Within r2SCAN, a slab cut parallel to the (100) plane of Sr<sub>4</sub>Sb<sub>2</sub>N (ca. 10 Å thick, in the ordered crystal's own setting, outermost Sb sites occupied by P) is found to have a theoretical band gap of 0.00 eV.
the ordered In<sub>0.6</sub>Ga<sub>0.4</sub>P<sub>0.8</sub>Sb<sub>0.2</sub> (11-20) surface (space group R3m, rhombohedral) (4.1 Å thin film) was studied in r2SCAN, where its theoretical smallest direct gap equals 2.047 eV.
Within HSE06, the Hf<sub>2</sub>ZrVN<sub>4</sub> (11-20) surface (space group R3m, rhombohedral) (7.9 Å thin film) is found to have a work function of 3.30 eV.
Within HSE06, the (010) surface of CoPS (space group P21/c) (8.0 Å film) is found to have a theoretical smallest direct gap of 0.816 eV.
Within HSE06, the BaIr<sub>2</sub> (001) surface (space group P4<sub>3</sub>32, cubic) (5.0 Å thin film) (remark: doubtful: it includes the strain energy of another functional's geometry) is found to have a surface energy of 1.32 J/m2.
Within HSE06, Sb substituting for Pd (site 2 of 3) in vysotskite (PdS) (space group P42/m) (6.25% Sb) is found to have a theoretical widest gap near the Fermi level of 0.255 eV and a theoretical gap between filled and empty levels of 0.000 eV. As measured, undoped PdS (P42/m) has a band gap of 1.6 eV.
Neutral V<sub>Zr</sub> in Zr<sub>4</sub>InGe (space group P4/mcc, tetragonal) (24-atom host supercell) was studied in HSE06, where its density of states within about 0.4 eV of the Fermi level equals 0.615 states/eV per atom.
Within HSE12, Na substituting for Ba in Ba2LaRuO6 (space group R-3) (1 in 6) (remark: not the ground state; doubtful) is found to have a theoretical widest gap near the Fermi level of 0.798 eV.
the HfPd<sub>4</sub>Al<sub>3</sub> (11-20) surface (space group R-3m, rhombohedral) (6.6 Å thin film) was studied in HSE06, where its theoretical band gap equals 0.00 eV.
I<sub>Se</sub> (6-fold site) in a sheet of Bi<sub>2</sub>Se<sub>2</sub>Te (1-in-14 replacement) was studied in PBEsol (remark: doubtful), where its work function equals 4.05 eV.
Within LDA, Ga<sub>2</sub>TeS<sub>4</sub> (space group C2/m, monoclinic) is found to have a theoretical band gap of 1.00 eV.
Within HSE06, neutral Co<sub>In</sub> in Y<sub>8</sub>CoIn<sub>3</sub> (space group P6<sub>3</sub>mc, hexagonal) (24-atom host supercell) is found to have a theoretical gap between filled and empty levels of 0.000 eV.
Cd<sub>Cu</sub> in AgCu<sub>2</sub>O<sub>4</sub> (space group C2/c, monoclinic) (1-in-8 replacement) was studied in r2SCAN, where its substitution energy equals 0.34 eV.
Sr4Zn3SF13 (space group Pm) (close pair) was studied in HSE06, where its shortest distance between the two S atoms equals 2.083 Å.
Within r2SCAN, Sc<sub>Ta</sub> (next to 5 Ta and 3 W) in Ta<sub>4</sub>W<sub>3</sub> (space group R-3m, rhombohedral) (1-in-16 replacement) is found to have a substitution energy of 1.04 eV.
Within DD-RSH-CAM, ordered In<sub>0.25</sub>Al<sub>0.75</sub>P<sub>0.25</sub>As<sub>0.75</sub> (space group P3m1, trigonal) is found to have a theoretical widest gap near the Fermi level of 1.827 eV and a theoretical gap between filled and empty levels of 1.827 eV.